Calculated properties

Within HSE06+D3, monoclinic MgSn₂O₃ (space group C2/m, #12) (ε_biax = -3% in the (001) plane, all other strains zero) is found to have a calculated E_gap of 2.09 eV.

Within r²SCAN, trigonal HgMn₃Se₃Te (space group P3m1, #156) (magnetic moments reversed on every other (112̄0) plane) is found to have a calculated E_gap of 0.98 eV.

Within PBEsol, tetragonal Ti₂Ir₂Co₂MgGa (space group P4̄m2, #115) is found to have a calculated E_gap of 0.00 eV.

monoclinic MnSn₂O₂Cl₂ (space group C2/m, #12) (up-up-down spin configuration) was studied in B3LYP, where its calculated E_gap equals 3.77 eV.

Within HSE06, hexagonal platinum(II) oxide (space group P6₃mc, #186) is found to have a calculated E_gap of 0.00 eV. Experimentally, PtO (phase not stated) has a band gap of 1.3 eV (anodic passive film on the metal).

Within DD-RSH-CAM, triclinic C₁₀H₁₆N₂O₂ (space group P1̄, #2) (external pressure of 1 GPa) is found to have a calculated E_gap of 6.00 eV.

orthorhombic MnFeIn (space group Pnma, #62) was studied in PBEsol+DMFT, where its calculated E_gap equals 0.00 eV.

Within HSE06, triclinic Be₂Si₂P₃As (space group P1, #1) (P1 site ordering, fraction of unlike pairs = 58%) is found to have a calculated E_gap of 1.12 eV.